Task: estimate the rev-vdW-DF2 result for Ir(CH2CHCHCH2)Cp adsorbed on Ir(211) precovered with 7.7 O per nm² (surface cell area 1.82 nm²).
Answer: shortest Ir(adsorbate)–Ir(surface) bond length 2.65 Å, minimum adsorbate–surface C–Ir distance 2.13 Å, maximum Ir-C bond length within the adsorbate 2.27 Å and d_max(C-C) within the adsorbate 1.47 Å